Computed values

## Ti2Re (#139)
DFT (PBEsol) results
theoretical VBM–CBM gap: 0.00 eV